orthorhombic SrTa$_{2}$O$_{6}$ [Pnma] was studied in r²SCAN, where its root mean square displacement (RMSD) of Sr along the crystallographic a axis at 298 K equals 0.098 Å, its square root of the b-axis mean-square displacement of Sr at 298 K equals 0.068 Å, its 298 K rms displacement ⟨u_c²⟩^(1/2) of strontium atoms equals 0.072 Å, its root mean square displacement (RMSD) of Ta along the crystallographic a axis at 298 K equals 0.058 Å, its square root of the b-axis mean-square displacement of Ta at 298 K equals 0.062 Å and its 298 K rms displacement ⟨u_c²⟩^(1/2) of tantalum atoms equals 0.060 Å.
Within r²SCAN+U, rhombohedral NiSnF$_{6}$ [R$\bar{3}$] is found to have a 298 K rms displacement ⟨u_c²⟩^(1/2) of nickel atoms of 0.081 Å, a 298 K rms displacement ⟨u_⊥c²⟩^(1/2) of nickel atoms of 0.087 Å, a 298 K rms displacement ⟨u_c²⟩^(1/2) of tin atoms of 0.076 Å, a 298 K rms displacement ⟨u_⊥c²⟩^(1/2) of tin atoms of 0.082 Å, a 298 K rms displacement ⟨u_c²⟩^(1/2) of fluorine atoms of 0.116 Å and a 298 K rms displacement ⟨u_⊥c²⟩^(1/2) of fluorine atoms of 0.112 Å.
NASICON-type TlZr$_{2}$(PO$_{4}$)$_{3}$ was studied in r²SCAN, where its 298 K rms displacement ⟨u_c²⟩^(1/2) of thallium atoms equals 0.108 Å, its 298 K rms displacement ⟨u_⊥c²⟩^(1/2) of thallium atoms equals 0.236 Å, its 298 K rms displacement ⟨u_c²⟩^(1/2) of zirconium atoms equals 0.061 Å, its 298 K rms displacement ⟨u_⊥c²⟩^(1/2) of zirconium atoms equals 0.069 Å, its 298 K rms displacement ⟨u_c²⟩^(1/2) of phosphorus atoms equals 0.072 Å and its 298 K rms displacement ⟨u_⊥c²⟩^(1/2) of phosphorus atoms equals 0.074 Å.
Within r²SCAN, NaHg2O2I [P6222] is found to have a 298 K rms displacement ⟨u_c²⟩^(1/2) of iodine atoms of 0.158 Å and a 298 K rms displacement ⟨u_⊥c²⟩^(1/2) of iodine atoms of 0.138 Å.
Mg2MnCr3S8 [R-3m] was studied in r²SCAN, where its 298 K rms displacement ⟨u_c²⟩^(1/2) of magnesium atoms equals 0.096 Å, its 298 K rms displacement ⟨u_⊥c²⟩^(1/2) of magnesium atoms equals 0.097 Å, its 298 K rms displacement ⟨u_c²⟩^(1/2) of manganese atoms equals 0.083 Å, its 298 K rms displacement ⟨u_⊥c²⟩^(1/2) of manganese atoms equals 0.092 Å, its 298 K rms displacement ⟨u_c²⟩^(1/2) of chromium atoms equals 0.083 Å and its 298 K rms displacement ⟨u_⊥c²⟩^(1/2) of chromium atoms equals 0.083 Å.
Within r²SCAN, tetragonal Zr$_{2}$FePtBi$_{2}$ [I$\bar{4}$2d] is found to have a 298 K rms displacement ⟨u_c²⟩^(1/2) of bismuth atoms of 0.069 Å and a 298 K rms displacement ⟨u_⊥c²⟩^(1/2) of bismuth atoms of 0.069 Å.
trigonal Fe$_{2}$Si [P$\bar{3}$m1] was studied in r²SCAN, where its 298 K rms displacement ⟨u_c²⟩^(1/2) of iron atoms equals 0.054 Å, its 298 K rms displacement ⟨u_⊥c²⟩^(1/2) of iron atoms equals 0.055 Å, its 298 K rms displacement ⟨u_c²⟩^(1/2) of silicon atoms equals 0.061 Å and its 298 K rms displacement ⟨u_⊥c²⟩^(1/2) of silicon atoms equals 0.060 Å.
Ag2Sc2HfS6 [P-31m] was studied in r²SCAN, where its 298 K rms displacement ⟨u_c²⟩^(1/2) of sulfur atoms equals 0.098 Å and its 298 K rms displacement ⟨u_⊥c²⟩^(1/2) of sulfur atoms equals 0.091 Å.
Within r²SCAN+rVV10, Ca3BiTe [Cmce] is found to have a root mean square displacement (RMSD) of Te along the crystallographic a axis at 298 K of 0.131 Å, a square root of the b-axis mean-square displacement of Te at 298 K of 0.090 Å and a 298 K rms displacement ⟨u_c²⟩^(1/2) of tellurium atoms of 0.095 Å.
Within r²SCAN+rVV10, CeSe₂S [P2₁/m, #11] is found to have a root mean square displacement (RMSD) of Ce along the crystallographic a axis at 298 K of 0.098 Å, a square root of the b-axis mean-square displacement of Ce at 298 K of 0.082 Å, a 298 K rms displacement ⟨u_c²⟩^(1/2) of cerium atoms of 0.110 Å, a root mean square displacement (RMSD) of Se along the crystallographic a axis at 298 K of 0.121 Å, a square root of the b-axis mean-square displacement of Se at 298 K of 0.132 Å and a 298 K rms displacement ⟨u_c²⟩^(1/2) of selenium atoms of 0.138 Å.
Within r²SCAN, monoclinic Ca$_{2}$Pt$_{3}$O$_{8}$ [C2/m] is found to have a root mean square displacement (RMSD) of Ca along the crystallographic a axis at 298 K of 0.081 Å, a square root of the b-axis mean-square displacement of Ca at 298 K of 0.078 Å, a 298 K rms displacement ⟨u_c²⟩^(1/2) of calcium atoms of 0.082 Å, a root mean square displacement (RMSD) of Pt along the crystallographic a axis at 298 K of 0.070 Å, a square root of the b-axis mean-square displacement of Pt at 298 K of 0.056 Å and a 298 K rms displacement ⟨u_c²⟩^(1/2) of platinum atoms of 0.058 Å.
monoclinic RbLuBeF$_{6}$ [P2$_{1}$/m] was studied in r²SCAN, where its root mean square displacement (RMSD) of Rb along the crystallographic a axis at 298 K equals 0.119 Å, its square root of the b-axis mean-square displacement of Rb at 298 K equals 0.112 Å, its 298 K rms displacement ⟨u_c²⟩^(1/2) of rubidium atoms equals 0.117 Å, its root mean square displacement (RMSD) of Lu along the crystallographic a axis at 298 K equals 0.078 Å, its square root of the b-axis mean-square displacement of Lu at 298 K equals 0.067 Å and its 298 K rms displacement ⟨u_c²⟩^(1/2) of lutetium atoms equals 0.075 Å.
Within r²SCAN, rhombohedral NaTlO$_{2}$ [R$\bar{3}$m] is found to have a 298 K rms displacement ⟨u_c²⟩^(1/2) of sodium atoms of 0.100 Å, a 298 K rms displacement ⟨u_⊥c²⟩^(1/2) of sodium atoms of 0.113 Å, a 298 K rms displacement ⟨u_c²⟩^(1/2) of thallium atoms of 0.090 Å, a 298 K rms displacement ⟨u_⊥c²⟩^(1/2) of thallium atoms of 0.067 Å, a 298 K rms displacement ⟨u_c²⟩^(1/2) of oxygen atoms of 0.090 Å and a 298 K rms displacement ⟨u_⊥c²⟩^(1/2) of oxygen atoms of 0.089 Å.
Within r²SCAN+rVV10, tetragonal Ag$_{2}$HgSnS$_{4}$ [I$\bar{4}$2m] is found to have a 298 K rms displacement ⟨u_c²⟩^(1/2) of silver atoms of 0.224 Å, a 298 K rms displacement ⟨u_⊥c²⟩^(1/2) of silver atoms of 0.234 Å, a 298 K rms displacement ⟨u_c²⟩^(1/2) of mercury atoms of 0.215 Å, a 298 K rms displacement ⟨u_⊥c²⟩^(1/2) of mercury atoms of 0.179 Å, a 298 K rms displacement ⟨u_c²⟩^(1/2) of tin atoms of 0.128 Å and a 298 K rms displacement ⟨u_⊥c²⟩^(1/2) of tin atoms of 0.113 Å.
Within r²SCAN, monoclinic BaBiAlO$_{4}$ [P2$_{1}$/m] is found to have a root mean square displacement (RMSD) of Ba along the crystallographic a axis at 298 K of 0.100 Å, a square root of the b-axis mean-square displacement of Ba at 298 K of 0.120 Å, a 298 K rms displacement ⟨u_c²⟩^(1/2) of barium atoms of 0.094 Å, a root mean square displacement (RMSD) of Bi along the crystallographic a axis at 298 K of 0.104 Å, a square root of the b-axis mean-square displacement of Bi at 298 K of 0.118 Å and a 298 K rms displacement ⟨u_c²⟩^(1/2) of bismuth atoms of 0.094 Å.
double perovskite Ca$_{3}$TeO$_{6}$ was studied in r²SCAN, where its root mean square displacement (RMSD) of O along the crystallographic a axis at 298 K equals 0.089 Å, its square root of the b-axis mean-square displacement of O at 298 K equals 0.087 Å and its 298 K rms displacement ⟨u_c²⟩^(1/2) of oxygen atoms equals 0.093 Å.
Within r²SCAN+rVV10, rhombohedral Ca$_{2}$N [R$\bar{3}$m] is found to have a 298 K rms displacement ⟨u_c²⟩^(1/2) of calcium atoms of 0.107 Å, a 298 K rms displacement ⟨u_⊥c²⟩^(1/2) of calcium atoms of 0.097 Å, a 298 K rms displacement ⟨u_c²⟩^(1/2) of nitrogen atoms of 0.116 Å and a 298 K rms displacement ⟨u_⊥c²⟩^(1/2) of nitrogen atoms of 0.094 Å.
Within r²SCAN+U, monoclinic NaCoRuCl$_{6}$ [C2] is found to have a root mean square displacement (RMSD) of Ru along the crystallographic a axis at 298 K of 0.100 Å, a square root of the b-axis mean-square displacement of Ru at 298 K of 0.097 Å, a 298 K rms displacement ⟨u_c²⟩^(1/2) of ruthenium atoms of 0.124 Å, a root mean square displacement (RMSD) of Cl along the crystallographic a axis at 298 K of 0.134 Å, a square root of the b-axis mean-square displacement of Cl at 298 K of 0.129 Å and a 298 K rms displacement ⟨u_c²⟩^(1/2) of chlorine atoms of 0.150 Å.
Within r²SCAN, hexagonal Na$_{6}$CoS$_{4}$ [P6$_{3}$mc] is found to have a 298 K rms displacement ⟨u_c²⟩^(1/2) of sodium atoms of 0.150 Å, a 298 K rms displacement ⟨u_⊥c²⟩^(1/2) of sodium atoms of 0.142 Å, a 298 K rms displacement ⟨u_c²⟩^(1/2) of cobalt atoms of 0.110 Å, a 298 K rms displacement ⟨u_⊥c²⟩^(1/2) of cobalt atoms of 0.104 Å, a 298 K rms displacement ⟨u_c²⟩^(1/2) of sulfur atoms of 0.120 Å and a 298 K rms displacement ⟨u_⊥c²⟩^(1/2) of sulfur atoms of 0.116 Å.
Within r²SCAN, BiGaTeO6 [P312] is found to have a 298 K rms displacement ⟨u_c²⟩^(1/2) of oxygen atoms of 0.087 Å and a 298 K rms displacement ⟨u_⊥c²⟩^(1/2) of oxygen atoms of 0.081 Å.
monoclinic YVF$_{5}$ [C2/c] was studied in r²SCAN+U, where its root mean square displacement (RMSD) of Y along the crystallographic a axis at 298 K equals 0.072 Å, its square root of the b-axis mean-square displacement of Y at 298 K equals 0.079 Å, its 298 K rms displacement ⟨u_c²⟩^(1/2) of yttrium atoms equals 0.079 Å, its root mean square displacement (RMSD) of V along the crystallographic a axis at 298 K equals 0.074 Å, its square root of the b-axis mean-square displacement of V at 298 K equals 0.077 Å and its 298 K rms displacement ⟨u_c²⟩^(1/2) of vanadium atoms equals 0.079 Å.
gamma-Na2BeF4 [Pnma] was studied in r²SCAN, where its root mean square displacement (RMSD) of Na along the crystallographic a axis at 298 K equals 0.131 Å, its square root of the b-axis mean-square displacement of Na at 298 K equals 0.118 Å, its 298 K rms displacement ⟨u_c²⟩^(1/2) of sodium atoms equals 0.121 Å, its root mean square displacement (RMSD) of Be along the crystallographic a axis at 298 K equals 0.111 Å, its square root of the b-axis mean-square displacement of Be at 298 K equals 0.107 Å and its 298 K rms displacement ⟨u_c²⟩^(1/2) of beryllium atoms equals 0.094 Å.
WK₂Br₆ [I4/m, #87] was studied in r²SCAN+U+rVV10, where its 298 K rms displacement ⟨u_c²⟩^(1/2) of potassium atoms equals 0.197 Å, its 298 K rms displacement ⟨u_⊥c²⟩^(1/2) of potassium atoms equals 0.204 Å, its 298 K rms displacement ⟨u_c²⟩^(1/2) of tungsten atoms equals 0.127 Å, its 298 K rms displacement ⟨u_⊥c²⟩^(1/2) of tungsten atoms equals 0.131 Å, its 298 K rms displacement ⟨u_c²⟩^(1/2) of bromine atoms equals 0.172 Å and its 298 K rms displacement ⟨u_⊥c²⟩^(1/2) of bromine atoms equals 0.162 Å.
trigonal ZnGeF$_{6}$ [P$\bar{3}$1c] was studied in r²SCAN, where its 298 K rms displacement ⟨u_c²⟩^(1/2) of zinc atoms equals 0.083 Å, its 298 K rms displacement ⟨u_⊥c²⟩^(1/2) of zinc atoms equals 0.091 Å, its 298 K rms displacement ⟨u_c²⟩^(1/2) of germanium atoms equals 0.071 Å, its 298 K rms displacement ⟨u_⊥c²⟩^(1/2) of germanium atoms equals 0.078 Å, its 298 K rms displacement ⟨u_c²⟩^(1/2) of fluorine atoms equals 0.103 Å and its 298 K rms displacement ⟨u_⊥c²⟩^(1/2) of fluorine atoms equals 0.104 Å.
orthorhombic Sm$_{3}$RuO$_{7}$ [Amm2] was studied in r²SCAN, where its root mean square displacement (RMSD) of Sm along the crystallographic a axis at 298 K equals 0.067 Å, its square root of the b-axis mean-square displacement of Sm at 298 K equals 0.068 Å, its 298 K rms displacement ⟨u_c²⟩^(1/2) of samarium atoms equals 0.098 Å, its root mean square displacement (RMSD) of Ru along the crystallographic a axis at 298 K equals 0.052 Å, its square root of the b-axis mean-square displacement of Ru at 298 K equals 0.053 Å and its 298 K rms displacement ⟨u_c²⟩^(1/2) of ruthenium atoms equals 0.081 Å.
monoclinic Ag$_{2}$CuMnO$_{4}$ [P2/m] was studied in r²SCAN+U, where its root mean square displacement (RMSD) of Mn along the crystallographic a axis at 298 K equals 0.071 Å, its square root of the b-axis mean-square displacement of Mn at 298 K equals 0.061 Å, its 298 K rms displacement ⟨u_c²⟩^(1/2) of manganese atoms equals 0.065 Å, its root mean square displacement (RMSD) of O along the crystallographic a axis at 298 K equals 0.091 Å, its square root of the b-axis mean-square displacement of O at 298 K equals 0.077 Å and its 298 K rms displacement ⟨u_c²⟩^(1/2) of oxygen atoms equals 0.079 Å.
tetragonal GeO$_{2}$ [I$\bar{4}$2d] was studied in r²SCAN, where its 298 K rms displacement ⟨u_c²⟩^(1/2) of germanium atoms equals 0.099 Å, its 298 K rms displacement ⟨u_⊥c²⟩^(1/2) of germanium atoms equals 0.095 Å, its 298 K rms displacement ⟨u_c²⟩^(1/2) of oxygen atoms equals 0.136 Å and its 298 K rms displacement ⟨u_⊥c²⟩^(1/2) of oxygen atoms equals 0.116 Å.
NaZnSiO₃(OH) [P2₁2₁2₁] was studied in r²SCAN, where its root mean square displacement (RMSD) of H along the crystallographic a axis at 298 K equals 0.150 Å, its square root of the b-axis mean-square displacement of H at 298 K equals 0.125 Å, its 298 K rms displacement ⟨u_c²⟩^(1/2) of hydrogen atoms equals 0.151 Å, its root mean square displacement (RMSD) of Si along the crystallographic a axis at 298 K equals 0.082 Å, its square root of the b-axis mean-square displacement of Si at 298 K equals 0.081 Å and its 298 K rms displacement ⟨u_c²⟩^(1/2) of silicon atoms equals 0.079 Å.
Within r²SCAN+rVV10, tetragonal MgMnSe$_{2}$ [P$\bar{4}$m2] is found to have a 298 K rms displacement ⟨u_c²⟩^(1/2) of magnesium atoms of 0.129 Å, a 298 K rms displacement ⟨u_⊥c²⟩^(1/2) of magnesium atoms of 0.127 Å, a 298 K rms displacement ⟨u_c²⟩^(1/2) of manganese atoms of 0.125 Å, a 298 K rms displacement ⟨u_⊥c²⟩^(1/2) of manganese atoms of 0.127 Å, a 298 K rms displacement ⟨u_c²⟩^(1/2) of selenium atoms of 0.119 Å and a 298 K rms displacement ⟨u_⊥c²⟩^(1/2) of selenium atoms of 0.118 Å.
Within r²SCAN, tetragonal Tb$_{2}$O(SeO$_{3}$)$_{2}$ [P4$_{2}$/ncm] is found to have a 298 K rms displacement ⟨u_c²⟩^(1/2) of terbium atoms of 0.067 Å, a 298 K rms displacement ⟨u_⊥c²⟩^(1/2) of terbium atoms of 0.071 Å, a 298 K rms displacement ⟨u_c²⟩^(1/2) of selenium atoms of 0.074 Å, a 298 K rms displacement ⟨u_⊥c²⟩^(1/2) of selenium atoms of 0.071 Å, a 298 K rms displacement ⟨u_c²⟩^(1/2) of oxygen atoms of 0.087 Å and a 298 K rms displacement ⟨u_⊥c²⟩^(1/2) of oxygen atoms of 0.091 Å.
Within r²SCAN, FeCo4Al5 [P4/mmm] is found to have a 298 K rms displacement ⟨u_c²⟩^(1/2) of iron atoms of 0.059 Å, a 298 K rms displacement ⟨u_⊥c²⟩^(1/2) of iron atoms of 0.066 Å, a 298 K rms displacement ⟨u_c²⟩^(1/2) of cobalt atoms of 0.060 Å, a 298 K rms displacement ⟨u_⊥c²⟩^(1/2) of cobalt atoms of 0.057 Å, a 298 K rms displacement ⟨u_c²⟩^(1/2) of aluminum atoms of 0.065 Å and a 298 K rms displacement ⟨u_⊥c²⟩^(1/2) of aluminum atoms of 0.061 Å.
Within r²SCAN+rVV10, Ca5In2Sb6 [Pbam] is found to have a root mean square displacement (RMSD) of Sb along the crystallographic a axis at 298 K of 0.109 Å, a square root of the b-axis mean-square displacement of Sb at 298 K of 0.108 Å and a 298 K rms displacement ⟨u_c²⟩^(1/2) of antimony atoms of 0.109 Å.